DFT results

| formula | method | remark | kex per path, adatom ↔ surface atom (T = 25 °C) [s⁻¹] | kex per path, adatom ↔ surface atom (T = 100 °C) [s⁻¹] | kex per path, adatom ↔ surface atom (T = 250 °C) [s⁻¹] | kex per path, adatom ↔ surface atom (T = 400 °C) [s⁻¹] |
|---|---|---|---|---|---|---|
| a single Ir adatom on Cu(110) under 1.5% of biaxial tension | transition-state theory on RPBE with r²SCAN+rVV10's prefactor | not checked against measurements; the adatom is metastable, as it's lower once it enters or rearranges the surface; the prefactor is assumed, and may be tenfold off | 3.6e+07 | 3.2e+08 | 4e+09 | 1.6e+10 |